AlNi (Pm-3m, No. 221), self-supporting film (orientation (100), thickness 3 nm), 21 atomic layers, both faces Al-terminated / DFT (r2SCAN) / Fermi-level DOS per atom 0.418 states/(eV atom)
CoSi2 (Fm-3m), randomly placed Si vacancies, 12.1 per 100 lattice sites, or 18% of the Si sites / r2SCAN on PBEsol geometries (remark: the lattice partly rebuilt itself on relaxing; a cell changed shape, which a film might not allow; not fully relaxed) / Fermi-level DOS per atom 0.34 states/(eV atom)
Rh (Fm-3m), free-standing 0.4 nm thick (110) film, 3 atomic layers / PBEsol + non-self-consistent spin-orbit coupling on rescaled r2SCAN geometries (remark: functionals differ widely on its moments; run without spin, though it may be magnetic) / Fermi-level DOS per atom 2.28 states/(eV atom)
Co (P63/mmc, No. 194), random distribution of interstitial carbon, 12.0 per 100 lattice sites, begun with parallel moments / r2SCAN on PBEsol geometries (remark: this functional tends to overestimate metals' moments) / Fermi-level DOS per atom 0.76 states/(eV atom)
TiSi2 (Fddd), randomly placed Ge atoms on Si sites, 11.9 per 100 lattice sites, or 18% of the Si sites / LDA on PBEsol geometries / Fermi-level DOS per atom 0.39 states/(eV atom)
TaP (I41md), free-standing 1.74 nm thick (112) film, 16 atomic layers, unlike faces with the top one Ta-terminated / RPBE on rescaled r2SCAN geometries (remark: functionals differ widely on its moments) / Fermi-level DOS per atom 0.388 states/(eV atom)
Mo2N (I41/amd, No. 141), freestanding nanowire (growth direction [001], diameter 0.59 nm), 18 atoms per repeat, as Mo12N6 / RPBE on rescaled r2SCAN geometries / broadened density of states at the Fermi level (EF in the band gap) 0.0663 states/(eV atom)
AlIr (Pm-3m, No. 221), Cu randomly substituted for Al, 2.8 per 100 lattice sites, or 6% of the Al sites / DFT-PBEsol / Fermi-level DOS per atom 0.17 states/(eV atom)
Ir (Fm-3m, No. 225), self-supporting film (orientation (111), thickness 0.67 nm), 3 atomic layers / DFT (r2SCAN) / Fermi-level DOS per atom 1.19 states/(eV atom)
CoSi (P213), randomly placed Co vacancies, 6.2 per 100 lattice sites, or 12% of the Co sites / DFT-PBEsol / Fermi-level DOS per atom 0.27 states/(eV atom)
LuAl2 (Fd-3m, No. 227), random distribution of lutetium vacancies, 5.9 per 100 lattice sites, or 18% of the Lu sites / DFT-PBEsol / Fermi-level DOS per atom 0.50 states/(eV atom)
Al (Fm-3m), randomly placed interstitial B atoms, 2.9 per 100 lattice sites / r2SCAN on PBEsol geometries / Fermi-level DOS per atom 0.37 states/(eV atom)
Ta2N (P-3m1), randomly placed S atoms on N sites, 12.1 per 100 lattice sites, or 36% of the N sites / DFT-PBEsol / Fermi-level DOS per atom 0.50 states/(eV atom)
WC (P-6m2, No. 187), S randomly substituted for C, 2.9 per 100 lattice sites, or 6% of the C sites / DFT-PBEsol / Fermi-level DOS per atom 0.11 states/(eV atom)
NbAs (I41md), free-standing 1.18 nm thick (001) film, 8 atomic layers, unlike faces with the top one Nb-terminated, with 8.3 N atoms/nm² adsorbed in an ordered layer on the top face / PBEsol + non-self-consistent spin-orbit coupling on rescaled r2SCAN geometries / N(EF) per atom of the conductor 0.514 states/(eV atom)
ZrAl3 (I4/mmm, No. 139), Al randomly substituted for Zr, D023 structure, 12.0 per 100 lattice sites, or 48% of the Zr sites / LDA on PBEsol geometries / Fermi-level DOS per atom 0.41 states/(eV atom)
AlZr (Cmcm, No. 63), Al randomly substituted for Zr, 6.2 per 100 lattice sites, or 12% of the Zr sites / DFT-PBEsol / Fermi-level DOS per atom 0.65 states/(eV atom)
TiC (Fm-3m, No. 225), N randomly substituted for C, 5.8 per 100 lattice sites, or 12% of the C sites / r2SCAN on PBEsol geometries / Fermi-level DOS per atom 0.17 states/(eV atom)
TaC (Fm-3m), randomly placed Al atoms on Ta sites, 12.0 per 100 lattice sites, or 24% of the Ta sites / DFT-PBEsol / Fermi-level DOS per atom 0.25 states/(eV atom)
MoSi2 (I4/mmm), free-standing 0.59 nm thick (101) film, 6 atomic layers, both faces Si-terminated and cut 0.99 Å above the next Mo layer / PBEsol on rescaled r2SCAN geometries / Fermi-level DOS per atom 0.479 states/(eV atom)
Nb (Im-3m, No. 229), self-supporting film (orientation (110), thickness 0.23 nm), 1 atomic layer / DFT (r2SCAN) / Fermi-level DOS per atom 1.61 states/(eV atom)
Cu (Fm-3m, No. 225), self-supporting film (orientation (100), thickness 1.07 nm), 6 atomic layers, with 7.8 F atoms/nm² adsorbed in an ordered layer on the top face / PBEsol on rescaled r2SCAN geometries / N(EF) per atom of the conductor 0.219 states/(eV atom)
Pt (Fm-3m), free-standing 4.07 nm thick (111) film, 18 atomic layers / DFT-PBEsol / Fermi-level DOS per atom 2.08 states/(eV atom)
Mo3Al (Pm-3n), free-standing 0.42 nm diameter [111] nanowire, 8 atoms per repeat, as Al2Mo6 / PBEsol on rescaled r2SCAN geometries (remark: partly reconstructed from the ideal cut; functionals differ widely on its moments; its moments gain little, and may vanish with more k-points) / Fermi-level DOS per atom 0.691 states/(eV atom)
ScAl (Pm-3m), antisite disorder, long-range order parameter 0.75, where 1 is ordered and 0 random / LDA on PBEsol geometries (remark: run without spin, though such a defect may be magnetic) / Fermi-level DOS per atom 0.79 states/(eV atom) / per-atom energy increase over the pristine crystal 0.098 eV per atom
Ru (P63/mmc, No. 194), self-supporting film (orientation (0001), thickness 2.99 nm), 14 atomic layers, with 7.9 N atoms/nm² adsorbed in an ordered layer on the top face / DFT (r2SCAN) / N(EF) per atom of the conductor 0.878 states/(eV atom)
W (Im-3m, No. 229), freestanding nanowire (growth direction [100], diameter 0.62 nm), 6 atoms per repeat / DFT (r2SCAN) / Fermi-level DOS per atom 1.17 states/(eV atom)
Ni2Si (Pnma, No. 62), freestanding nanowire (growth direction [001], diameter 0.48 nm), 12 atoms per repeat, as Ni8Si4 / DFT (r2SCAN) (remark: magnetic here, unlike the bulk, perhaps spuriously; functionals differ widely on its moments; its moments gain little, and may vanish with more k-points) / Fermi-level DOS per atom 0.632 states/(eV atom)
Ta (Im-3m, No. 229), Al randomly substituted for Ta, 6.0 per 100 lattice sites / LDA on PBEsol geometries / Fermi-level DOS per atom 1.1 states/(eV atom)
TiN (Fm-3m, No. 225), freestanding nanowire (growth direction [110], diameter 0.98 nm), 24 atoms per repeat, as Ti12N12 / DFT (r2SCAN) (remark: a lower magnetic state may have been missed; magnetic here, unlike the bulk, perhaps spuriously) / Fermi-level DOS per atom 0.292 states/(eV atom)
Mo (Im-3m, No. 229), random distribution of interstitial carbon, 6.0 per 100 lattice sites / DFT-PBEsol / Fermi-level DOS per atom 0.67 states/(eV atom)
PtSi (Pnma, No. 62), freestanding nanowire (growth direction [010], diameter 0.86 nm), 14 atoms per repeat, as Pt7Si7 / RPBE on rescaled r2SCAN geometries (remark: partly reconstructed from the ideal cut) / Fermi-level DOS per atom 0.388 states/(eV atom)